DFT results

We ran DFT-PBEsol on lead zirconate titanate 50/50 (Pb₂ZrTiO₆) [I4/m] (under biaxial strain of +1.6% in the (001) plane) and found that its average volume per atom is 13.2 A^3/atom.